solid In2(C10H22N2O2)(Me)4 (C10H22N2O2 has SMILES CC(C)(C)N([O-])CCN([O-])C(C)(C)C) (molecular crystal, space group C2/c, Z = 2 in the primitive cell, hypothetical structure based on the Ga analogue) was studied in rev-vdW-DF2 (remark: the real compound may be bridged, and far less volatile), where its shortest intermolecular In-C contact equals 3.72 Å.
the reaction of adsorbed TiBr2 with adsorbed H to form adsorbed TiBr and adsorbed HBr on the Al-terminated (110) facet of Al3Ti was studied in harmonic transition-state theory on rev-vdW-DF2 (remark: this method missed its lab check on barriers), where its log10 of the forward rate constant in s⁻¹ (200 °C, per site at unit coverages) equals -9.8, its log10 of the forward rate constant in s⁻¹ (300 °C, per site at unit coverages) equals -5.7 and its log10 of the forward rate constant in s⁻¹ (400 °C, per site at unit coverages) equals -2.8.
Within DD-PBE0 on HSE06 geometries, the H-O pair (H_i–O_i) in alpha-Al2O3 (charge 0, spin 1/2, about C1 symmetry, nucleus: Al with 6 O at 1.82 to 2.04 Å, 2.31 Å from the atom with the most spin) (remark: this charge is never the stable one; the isotropic part lacks core polarization) is found to have an isotropic ²⁷Al hyperfine coupling a of -14.2 MHz and an axial ²⁷Al hyperfine coupling b (A∥ = a + 2b) of 0.70 MHz.
Within DD-RSH-CAM, interstitial Cu in alpha-AlF3 (R-3c) (remark: a lower state may be missing; a further charge may be stable; this method missed its lab check) is found to have a lowest stable charge of -1 e.